DFT results

crystal  space group  case  functional  remark  result
ordered Hf₀.₅Zr₀.₅O₂  Pc  antimony on the hafnium site, net spin moment: 1 μB for charge -2, 0 μB for charge -3, metastable defect configuration for charge -3  HSE06  one charge is never the lowest (negative U); the same atoms are lower as another defect  trap level Et − Ev (2−/3−) 4.95 eV; trap depth Ec − Et (2−/3−) 0.67 eV
amorphous In-Ga oxide (In:Ga = 1:2)  -  O atom (neighbours Ga at 1.82 Å (which has 4 O), Ga at 1.89 Å (5 O), Ga at 1.99 Å (5 O); 2.56 Å from the defect) at interstitial H (charge -1; as H on metal; nearest metals Ga at 1.5 Å, Ga at 2.5 Å, Ga at 3.0 Å, Ga at 3.1 Å and Ga at 3.3 Å)  LAK ΔSCF on r2SCAN geometries  not checked against measurements; a learned potential made the glass; usually not the lowest form at this charge; without the cell's charged background, about 0.2 eV higher per unit of positive charge  ΔEB(O 1s) with respect to the pristine-film O average -0.31 eV
quartz (SiO₂)  P3₂21  cadmium on the silicon site, charge -1, spin 1/2, about C1 symmetry, nucleus: Si with 4 O at 1.60 to 1.66 Å, 1.66 Å from the atom with the most spin  HSE06  -  integrated spin magnetization in the atom's Voronoi volume -0.004 electrons; net s-electron spin within the atom's projector augmented-wave sphere -0.004 electrons; atomic p spin population ρp (PAW sphere) -0.009 electrons; d-orbital spin population in the atom's PAW sphere 0.003 electrons
monoclinic HfO₂  P2₁/c  tungsten-lanthanum pair (W_Hf–La_Hf), charge 0, spin 1/2, about C1 symmetry, nucleus: O with 1 W at 1.94 Å and 2 Hf at 2.16 to 2.17 Å, 1.94 Å from the atom with the most spin  DD-PBE0 on HSE06 geometries  -  ¹⁷O isotropic hyperfine coupling constant 2.84 MHz; ¹⁷O dipolar hyperfine coupling T (A∥ = a_iso + 2T) -5.63 MHz; ¹⁷O quadrupolar coupling constant CQ -2.82 MHz; integrated spin magnetization in the atom's Voronoi volume 0.034 electrons
1T-SnS₂ monolayer, free-standing, with one top-side S point vacancy and one Ta atom  -  -  HSE06+rVV10 on r2SCAN+rVV10 geometries  the same calculation in r2SCAN+rVV10 missed its lab check; may not be converged; at its deepest site the atom has taken the place of one Sn, which it pushed off  depth of the deepest binding site below the free-atom energy (positive if bound) 8.79 eV; most favorable site energy, adatom on the perfect sheet as reference -1.80 eV
Co substituting for Al at the Σ9 (221)[1-10] symmetric tilt grain boundary in CsCl-type RuAl  -  3.75 solute atoms per nm²  PBEsol + Landauer transport  the same calculation in r2SCAN missed its lab check on pure metals' clean boundaries; what a magnetic solute adds depends strongly on the functional; may not be converged  segregation-induced change in GB specific resistance 0.35 fΩ m²; area-specific resistance 1.17 fΩ m²; average electron reflection coefficient 61.7 %; G/A (Landauer) 0.5280 ×10¹⁵ S/m²
amorphous In2O3  -  In atom (bonded to 5 O; to 6 O without the defect; 2.42 Å from the defect) at an O vacancy (charge +2; the missing O was bonded to 3 In; nearest metals In at 2.2 Å, In at 2.4 Å, In at 2.6 Å, In at 3.0 Å and In at 3.4 Å)  r2SCAN  not checked against measurements; a learned potential made the glass; without the cell's charged background, about 0.2 eV higher per unit of positive charge; with the core hole its sign may differ  initial-state chemical shift of the In 1s binding energy from its mean in the defect-free film 0.43 eV; initial-state contribution to the In 1s binding energy shift, referenced to the same atom with no defect present 0.55 eV
the reaction TiCl4* + H* → TiCl3* + HCl* on Al-terminated γ-TiAl(110) precovered with 8.8 H per nm²  -  1.37 nm² cell  r2SCAN+rVV10//rev-vdW-DF2  the same calculation in rev-vdW-DF2 missed its lab check on clean surfaces' barriers; the energy of spin polarization is rev-vdW-DF2's; the barrier may be too high, as the path starts above the reactants' lowest state; the layer rearranges into a higher form than its reference, and a lower one may exist; only an estimate, as no saddle converged; the slab's lower magnetic state isn't used  ETS − EIS, with the reactants adsorbed separately as the initial state 2.78 eV
AlN (0001̄) surface, H-covered  -  neutral As atom on N's site, one top atom in four left bare, the rest capped with H, 1.00 nm² cell  r2SCAN+rVV10  includes a rearrangement of the surface; its k-points omit Γ, so the gap may be too wide  highest occupied level of the slab (with As in the third atomic layer, relative to vacuum) -3.78 eV; lowest unoccupied level of the slab (with As in the third atomic layer, relative to vacuum) -0.76 eV; highest occupied level of the slab (with As in the fifth atomic layer, relative to vacuum) -3.32 eV; lowest unoccupied level of the slab (with As in the fifth atomic layer, relative to vacuum) -0.65 eV
added Rh atom in a-Ga₂O₃  -  charge state +1, EF at midgap, averaged over the lowest-energy site of each cell  DD-PBE0 on r2SCAN geometries  not checked against measurements; a learned potential made the glass  solution energy relative to a free Rh atom -4.13 eV
aqueous AlF₂(H₂O)-OAl(OH)₂(H₂O) + H₃PO₄ reaction (Al–O cleavage, Al₂O₃ cluster model)  -  1 M etchant, 3 more waters treated explicitly, bond from the metal to the incoming group forms first  PBE0-D3(BJ)/SMD//B3LYP-D4  this method missed its lab check; the change with temperature is unreliable; the metal has fewer neighbors than in many solids, so may react far more easily than its film; the metal may hold too few waters; ωB97M-V's barriers on metals are below measured ones; forms with a further bridge, which can be much lower, were left out  per-bond log10 TST rate (rate in s⁻¹) for 1 M etchant at T = 80 °C 7.4; per-bond log10 TST rate (rate in s⁻¹) for 1 M etchant at T = 160 °C 8.4
gas-phase dissociative ionization e⁻ + Ni(NMe2)2 → Ni(NMe2) + NMe2⁺ (rearranged) + 2 e⁻  -  -  B2GP-PLYP-D3(BJ)//ωB97X-D3(BJ)  not checked against measurements; a ground state's spin is unsure; spin-contaminated; an electronic state is unsure  0 K thermochemical threshold energy 9.03 eV
Si(110), with one H on each top Si atom  -  etch step (*Si)(*SiH)Si(OH)2 + HF(g) → (*SiH)SiF(OH)2 + *SiH (HF breaking the Si-Si back bond; once the site has reacted with 1 H2O), 1.25 nm² cell  RPBE//r2SCAN+rVV10  not checked against measurements  E_ads = E(surface + reactant) − E(surface) − E(reactant) -0.28 eV; energy change on forming the product from the separated reactants -2.00 eV
tetragonal TiAl₃  I4/mmm  osmium on the aluminum site, lowest-energy inequivalent site  r2SCAN  -  QTAIM atomic charge q(Os) -3.84 e; magnetic moment on the Os atom 0 μB; relaxation volume ΔV_rel -2.6 Å^3; minimum Os-Al distance 2.69 Å; minimum Os-Ti distance 2.78 Å
cubic Y2O3  Ia-3  Ca on Y's site next to interstitial H, in its lowest form at each charge  DD-r2SCAN  not checked against measurements  lowest principal value of the force dipole tensor at defect charge q = 0 (positive when it dilates the crystal) 1.8 eV; intermediate eigenvalue of the elastic dipole tensor in charge state 0 (positive for lattice expansion) 3.6 eV; elastic dipole tensor, max. principal value (q = 0, > 0 for expansion) 6.4 eV
cubic NbC  Fm3̄m  nitrogen interstitial defect, other low-energy position, N in place of a host C pushed off-site, N neighbors Nb ×6 and C ×1, N offset 0.21 Å from the nearest regular C lattice site  RPBE on rescaled r2SCAN geometries  not checked against measurements  relative energy E_rel with respect to the site most favoured by r2SCAN (N with 1 neighbouring C, no zero-point correction) 0.03 eV